DFT results

monolayer CuGaP2S6 with a CuInP2S6-type structure, uniform polarization reversal at fixed lattice, starting with the dipole pointing up, s is the path length over all atoms
functional: r²SCAN+rVV10
remark: not checked against measurements
electrostatic potential step at s = 0.27 Å (vacuum above minus below): 0.42 V
electrostatic potential step at s = 0.54 Å (vacuum above minus below): 0.34 V
electrostatic potential step at s = 0.81 Å (vacuum above minus below): 0.24 V
electrostatic potential step at s = 1.05 Å (vacuum above minus below): 0.13 V
electrostatic potential step at s = 1.35 Å (vacuum above minus below): 0.00 V